Calculated properties

According to PBE, rutile hafnium oxide [P4₂/mnm] (+3% uniaxial strain parallel to [110]) has an average ε∞ of 4.555 and an isotropically averaged refractive index n(λ → ∞) of 2.134. In the lab, unstrained HfO2 (phase not stated) shows an electronic permittivity of 4 (refractive index squared) and a refractive index of 2.08 (at 600 nm, 298 K). At the r2SCAN+D3(BJ)-ATM level, rock-salt magnesium selenide shows an average ε∞ of 5.756. Measurements on MgSe (Fm-3m) find an electronic permittivity of 5.95 (rock-salt). At the PBEsol level, CSi₉ [I4̄] (remark: doubtful) shows an average ε∞ of 14.11 and an isotropically averaged refractive index n(λ → ∞) of 3.756. According to PBEsol, zinc-blende gallium nitride [F4̄3m] has an average ε∞ of 5.995, an isotropically averaged refractive index n(λ → ∞) of 2.449 and a birefringence Δn (ne − no) of 0.000. Experiment gives GaN (F-43m) an electronic permittivity of 5.35 (zinc blende, single crystal, 300 K) and a refractive index of 2.3 (zinc blende, infrared). According to r2SCAN+D3(BJ)-ATM, Ga₂Al₂PAs₃ [P4̄m2] has an average ε∞ of 9.353 and an isotropically averaged refractive index n(λ → ∞) of 3.058. According to PBEsol, CdSnPbCl₆ [P312] (remark: doubtful) has an average ε∞ of 4.676 and an isotropically averaged refractive index n(λ → ∞) of 2.162. According to PBE, silver bromide [F4̄3m] (+0.5% equibiaxial strain in (001)) (remark: doubtful) has an average ε∞ of 4.411 and an isotropically averaged refractive index n(λ → ∞) of 2.100. Measurements on unstrained AgBr (Fm-3m) find an electronic permittivity of 4.6 and a refractive index of 2.25 (printed as n_e). According to LDA, GaAl2PAs2 [P3m1] (remark: doubtful) has an average ε∞ of 10.54.